First-principles data

Formula & Space group & Case & Theory & Ionization potential [eV] \\
\hline
bismuth titanium oxide (Bi2Ti2O7) & C2/m, monoclinic & (110) face, film thickness 16.7 Å & DFT (LDA) & 6.5 \\
strontium tin sulfide (SrSnS2) & Pmn21, orthorhombic & (100) face, film thickness 10.4 Å & WC & 3.8 \\
lithium calcium arsenide (LiCaAs) & Pnma, orthorhombic & (001) face, film thickness 7.8 Å & DFT (r2SCAN) & 2.7 \\
AlB2PAs2 & Imm2, orthorhombic & (100) face, film thickness 7.0 Å & WC & 5.4 \\